zirconium molybdenum titanium telluride (ZrMoTiTe6) [No. 146]
functional: hybrid DFT (HSE06)
remark: doubtful: it includes the strain energy of another functional's geometry
energy of mixing from Mo2TiTe6 and Zr2TiTe6 in the R-3 structure: -15.13 meV/atom

NaSr2LaS4 [P2/m]
functional: DFT-PBEsol
bulk modulus: 52 GPa

SnPb2CGe2 [I-4m2]
functional: DFT (r2SCAN)
elastic constant C33: 80.47 GPa
elastic constant C44: 35.42 GPa
Poisson's ratio (Hill average): 0.297
longitudinal speed of sound in a polycrystal: 3.544 km/s
transverse speed of sound in a polycrystal: 1.906 km/s
elastic Debye temperature: 213.1 K

ordered K0.5Li0.5NbO3 [No. 146]
functional: DFT (r2SCAN)
density: 4.339 g/cm³
mean distance to the nearest neighbour: 1.976 Å
lattice constant a: 5.565 Å
lattice constant c: 14.04 Å
mean distance from Li to its 6 nearest neighbours: 2.363 Å
mean distance from K to its 6 nearest neighbours: 2.697 Å

Cu2SiSe3 [No. 44], at a pressure of 1 GPa
functional: DFT-PBEsol
density of states within about 0.2 eV of the Fermi level: 0.103 states/eV per atom

Mg-Hf-Pd compound MgHfPd2 [No. 225]
functional: hybrid DFT (HSE06)
density of states within about 0.2 eV of the Fermi level: 0.421 states/eV per atom
mean Fermi velocity: 7.895 10⁵ m/s

Ti-Mo compound TiMo2 [No. 227]
functional: BLYP
density of states within about 0.2 eV of the Fermi level: 0.645 states/eV per atom

manganese germanide (Mn2Ge) [No. 194], (0001)-plane biaxial strain: +1%
functional: SevenNet-0 (machine-learned potential)
remark: without LO-TO splitting
highest zone-center phonon: 216 cm-1

Ta2CB [No. 187]
functional: MS1
formation energy: -0.24 eV/atom

TiSiTaC3 [No. 44]
functional: SevenNet-l3i5 (machine-learned potential)
lowest optical phonon at the zone centre (negative if imaginary): -46.54 cm⁻¹

TaMoGe2Si2 [No. 38]
functional: PET-MAD-S 1.6 (machine-learned potential)
formation energy: -0.20 eV/atom

NiSi [Pmmn], +2.25% shear strain between [001] and [010]
functional: DFT-PBEsol
density of states within about 0.2 eV of the Fermi level: 0.278 states/eV per atom
mean Fermi velocity: 5.771 10⁵ m/s
energy relative to the unstrained cell: 2.356 meV/atom
shear stress: 2.966 GPa

Ta-Pd compound TaPd5 [No. 10]
functional: hybrid DFT (HSE06)
density of states within about 0.4 eV of the Fermi level: 0.350 states/eV per atom

ordered Hf0.5Zr0.25Ti0.25O2 [No. 35], (001)-plane biaxial strain: -1.2%
functional: DFT (r2SCAN)
static dielectric constant: 54.0

BaMg2SeS2 [No. 71], +1.5% strain applied along the [001] axis
functional: DFT (r2SCAN)
lattice constant a: 4.123 Å
lattice constant b: 5.252 Å
lattice constant c: 13.50 Å
density: 3.737 g/cm³
mean distance to the nearest neighbour: 2.668 Å
shortest distance from S to its first shell of neighbours: 2.507 Å

wurtzite CdS [No. 186], -2% strain applied along the [0001] axis
functional: PET-OMat-S (machine-learned potential)
mean lattice thermal conductivity at 300 K: 15.29 W/(m K)
lattice thermal conductivity across the c axis at 300 K: 15.11 W/(m K)
lattice thermal conductivity along the c axis at 300 K: 15.65 W/(m K)
mean lattice thermal conductivity at 300 K with a single isotope of each element: 16.01 W/(m K)
observed: unstrained CdS (P63mc): thermal conductivity = 0.2 W/(cm K) (300 K), thermal conductivity = 20 W/(m K) (along c, 300 K); unstrained CdS (greenockite, P63mc): thermal conductivity = 14 W/(m K) (in the basal plane)